DFT results

- La₄BiSb₃ [Pm3̄m]: SCAN (remark: doubtful: it includes the strain energy of another functional's geometry) energy of mixing from LaSb and LaBi in the Fm-3m structure 1.878 meV/atom